| Formula | Space group | Functional | Remark | Energy of mixing from Zn4SeTe3 and Zn4SeS3 in the R3m structure [meV/atom] |
|---|---|---|---|---|
| Zn8Se2Te3S3 | Pm | optB86b-vdW | doubtful: it includes the strain energy of another functional's geometry | 32.09 |